DFT results

Formula  Method  Remark  Electron barrier height [eV]  Hole barrier height [eV]
P63/mmc Ti3Al(10-10) on Pbcm PbO(100)  r2SCAN+rVV10 with HSE06 band edges  this method failed a lab check: a barrier's change between two metals on one substrate  0.462  2.44
LiZn(111) on a cubic ZnS(110) substrate  r2SCAN+rVV10 with HSE06 band edges  this method failed a lab check: a barrier's change between two metals on one substrate  1.28  2.12
Yb/SiGe(110) contact  r2SCAN with HSE06 band edges  -  0.688  0.346
Pm-3m TbMg(100) on R-3c InF3(10-14)  r2SCAN+rVV10 with HSE06 band edges  this method failed a lab check: a barrier's change between two metals on one substrate; 4f levels left out  -0.188  6.63
TmTl(100) on a LiI(100) substrate  r2SCAN+rVV10 with HSE06 band edges  this method failed a lab check: a barrier's change between two metals on one substrate; 4f levels left out  0.881  4.08
Mg/Ge(111) contact  r2SCAN with HSE06 band edges  -  0.526  0.126
Au(111) on a ZnAl2O4(111) substrate  r2SCAN+rVV10 with HSE06 band edges  this method failed a lab check: a barrier's change between two metals on one substrate  3.83  2.21
tetragonal MoO2(100) on a trigonal GeO2(10-10) substrate, lattice match 2  r2SCAN+rVV10 with HSE06 band edges  this method failed a lab check: a barrier's change between two metals on one substrate  2.14  3.29